Calculated properties

Calculations on TaNbW₂C₂ (space group Pm) with HSE06 hybrid DFT yield an electronic DOS in a window of about ±0.4 eV centered on the Fermi energy of 0.319 states/eV per atom.

With DFT (PBEsol), we obtain for palladium dioxide (space group Pa3̄) an electronic DOS in a window of about ±0.4 eV centered on the Fermi energy of 0.670 states/eV per atom.

With HSE06 hybrid DFT, we obtain for ScCoIr₂B₂ (space group Cccm) (ε_biax = +2% in the (010) plane, all other strains zero) (remark: doubtful: the differences between the cells may be largely numerical noise or rounding) an electronic DOS in a window of about ±0.4 eV centered on the Fermi energy of 0.247 states/eV per atom.

Calculations on indium phosphide (space group P6₃/mmc) with WC yield an electronic DOS in a window of about ±0.4 eV centered on the Fermi energy of 0.377 states/eV per atom.

With HSEsol+SOC, we obtain for HfZrTiTe₆ (space group P312) an electronic DOS in a window of about ±0.4 eV centered on the Fermi energy of 0.274 states/eV per atom.

Calculations on Ba₄In₃Ga₃Si₂ (space group Imm2) with vdW-DF2 yield an electronic DOS in a window of about ±0.4 eV centered on the Fermi energy of 0.560 states/eV per atom.

With DFT-LDA, we obtain for Zr₆CN₅ (space group P3̄m1) an electronic DOS in a window of about ±0.4 eV centered on the Fermi energy of 0.297 states/eV per atom.

Calculations on HfScAu₈Zn₂ (space group P1̄) with DFT-LDA yield an electronic DOS in a window of about ±0.4 eV centered on the Fermi energy of 0.349 states/eV per atom.